Computed values

| compound | symmetry | method | result |
|---|---|---|---|
| orthorhombic ordered HfBr$_{0.5}$Cl$_{2.5}$ | Amm2 | HSE06+D3 | theoretical band gap E$_g$ 0.88 eV |
| cubic perovskite CsCaBr$_3$ | Pm-3m | r2SCAN meta-GGA | magnetic moment per atom 0.00 μ_B/atom |
| rhombohedral Na$_4$Al$_3$I$_{13}$ | R3m | DFT (PBE) | atomic volume 77.8 Å³/atom |
| orthorhombic TiFeSi | Pnma | r2SCAN meta-GGA | magnetic moment per atom 0.66 μ_B/atom |